Calculated properties

- non-crystalline In-Ga oxide of metal composition In:Ga = 1:2, O atom (bonded to 2 In and 1 Ga; 3.80 Å from the defect) at interstitial H (charge +1; as a hydroxyl; nearest metals In at 2.5 Å, In at 2.5 Å, In at 2.7 Å, Ga at 2.7 Å and Ga at 2.7 Å): HSE06 on r²SCAN geometries (remark: such values missed their lab check; a learned potential made the glass) ¹⁷O quadrupolar coupling constant C_Q 5.47 MHz
- reaction of WO(NH₂)₃F with NH₃ to form WO(NH₂)₄ and HF in the gas phase: r²SCAN-D4//ωB97X-D3(BJ) (remark: the same calculation in ωB97M-V missed its lab check on transition metals' reaction enthalpies) enthalpy of reaction at 298 K 119.5 kJ/mol
- RuAl (110) surface, bare before adsorption, with 12.0 × 10¹⁴ Cl atoms/cm² adsorbed, removal of one surface atom as RuCl4(g), periodic surface cell, 1.00 nm² in area: RPBE//r²SCAN+rVV10 (remark: not checked against measurements; a rebuilt layer, which a real surface needn't reach; an upper bound; r2SCAN+rVV10's magnetism here may be an artefact) lowest removal energy found among the sites, with any ligands supplied by the surface 3.89 eV
- Si–O bond hydrolysis of SiH₃-OH in water, model with 3 extra explicit waters, reacting associatively in pure water: ωB97M-V/SMD//B3LYP-D4 (remark: this method missed its lab check) gas-phase ΔE_el part of the activation Gibbs energy at 25 °C 75.6 kJ/mol, continuum solvation component of the Gibbs free energy barrier at 25 °C -26.9 kJ/mol, ZPE correction to the activation free energy at 25 °C 5.6 kJ/mol, thermal contribution to the activation enthalpy (excluding zero-point energy) at 25 °C -3.9 kJ/mol, entropy term (-TΔS) of the free energy barrier at 25 °C 44.2 kJ/mol
- amorphous In-Zn oxide (In:Zn = 1:1), In atom (bonded to 5 O; 3.01 Å from the defect) at interstitial H (charge -1; as H on metal; nearest metals In at 1.9 Å, Zn at 2.0 Å, In at 2.2 Å, In at 3.0 Å and In at 3.4 Å): DFT-r2SCAN (remark: not checked against measurements; a learned potential made the glass; usually not the lowest form at this charge; includes a lasting rearrangement of the glass; without the cell's charged background, about 0.2 eV higher per unit of positive charge; with the core hole its sign may differ) initial-state indium 1s core-electron binding energy minus its mean value in the film without defects -0.16 eV, initial-state indium 1s core-electron binding energy minus that of the same atom without the defect -0.10 eV
- gas-phase protolysis MoCp2Cl2 + HCOOH → Mo(HCOO)CpCl2 + CpH: ωB97X-D3(BJ) d(Mo–O) of the new bond in the first product 2.15 Å, Mayer bond index for the Mo-O bond formed in the first product 1.10, Hirshfeld charge of Mo in the first product 0.61 e, length of the newly formed H–C bond in the second product 1.11 Å, Mayer bond order (MBO) of the newly formed H–C bond in the second product 0.92
- α-quartz SiO₂ (space group P3₂21, No. 154), Hf–O defect pair (Hf_Si–Oᵢ), charge +2, spin 1, about C1 symmetry, nucleus: Hf with 6 O at 1.89 to 2.62 Å, part of the defect, 3.44 Å from the atom with the most spin: r²SCAN on HSE06 geometries (remark: the isotropic part lacks core polarization) ¹⁷⁷Hf isotropic hyperfine parameter a_iso -1.17 MHz, ¹⁷⁷Hf anisotropic hyperfine parameter b (A∥ = a + 2b) 0.02 MHz
- N atom adsorbed on bare GaP(110), adsorbate loading of 0.80 per nm²: r²SCAN+rVV10 (remark: this method missed its lab check; a bond of the surface opens) electronic adsorption energy ΔE_ads, exothermic negative -3.56 eV, E(adsorbate/surface) − E(surface) − ½E(N₂) 1.23 eV
- In-Ga-Zn oxide (amorphous, 3:2:1 metal atomic ratio), metal with a share of the trapped electrons at interstitial H (charge -1; with two electrons trapped on metals): HSE06 on r²SCAN geometries (remark: such values missed their lab check, which had only other elements; a learned potential made the glass; most sites may ionize in a larger cell; some sites include a lasting rearrangement of the glass; most sites are probably less stable than at charge +1) mean magnitude of the ¹¹⁵In quadrupolar coupling constant C_Q over 45 sites where that atom is In 267 MHz, unsigned quadrupolar coupling C_Q of the ¹¹⁵In nucleus, lowest value among 45 sites where the species is In 103 MHz, magnitude of the ¹¹⁵In NQCC C_Q, highest of 45 In-occupied sites 475 MHz, standard deviation (1σ) of the magnitude of the ¹¹⁵In quadrupolar coupling constant C_Q over 45 In sites 88 MHz, mean magnitude of the ¹¹⁵In quadrupolar coupling constant C_Q over the 10 sites coordinated by 3 O 303 MHz, mean magnitude of the ¹¹⁵In quadrupolar coupling constant C_Q over the 22 sites coordinated by 4 O 280 MHz
- Cu(111) (clean surface), Br atom (in BrH2Si; bonded to Si, and to Cu of the surface) of reacted SiH2Br2 (split into BrH2Si (on Cu) and Br (on Cu)), coverage = 1.14/nm2: r²SCAN ΔSCF on r²SCAN+rVV10 geometries (remark: not checked against measurements; other products may be lower) BE(Br 3d5/2) + Φ(adsorbate-free surface) − BE(Br 3d5/2, Br bonded to Si in SiH₂Br₂ gas) -2.50 eV, Br 3d5/2 BE shift, initial-state part (adsorbate-free surface WF added, reference: Br bonded to Si in gas-phase SiH₂Br₂) 0.32 eV, Br 3d5/2 BE shift due to final-state effects, referenced to Br bound to Si in SiH₂Br₂ vapor (WF of the adsorbate-free surface added to the BE) -2.82 eV
- Si(111), with one OH on each top Si atom, ordered monolayer of the silanetriol C10H7F17O3Si (O-H* + R-Si(OH)3 → O-Si(OH)2R* + H2O, R = 1H,1H,2H,2H-perfluorodecyl), grafting density 3.13 molecules/nm², 2 per simulation cell: BEEF-vdW on rev-vdW-DF2 geometries (remark: not checked against measurements; the silanes aren't cross-linked) energy of reaction per attached molecule starting from the unfunctionalised substrate and the gas (negative if downhill) -1.49 eV
- non-crystalline Ga-Zn oxide of metal composition Ga:Zn = 2:1, O atom (bonded to 3 Ga and 1 Zn; to 2 Ga and 1 Zn without the defect; 3.47 Å from the defect) at interstitial H (charge -1; as a hydroxyl; nearest metals Zn at 2.4 Å, Ga at 2.4 Å, Ga at 2.4 Å, Zn at 2.5 Å and Ga at 2.6 Å): DFT-r2SCAN (remark: not checked against measurements; a learned potential made the glass; metals trap two of the electrons; includes a lasting rearrangement of the glass; without the cell's charged background, about 0.2 eV higher per unit of positive charge; with the core hole its sign may differ) initial-state oxygen 1s core-electron binding energy minus its mean value in the film without defects -0.56 eV, initial-state oxygen 1s core-electron binding energy minus that of the same atom without the defect 0.08 eV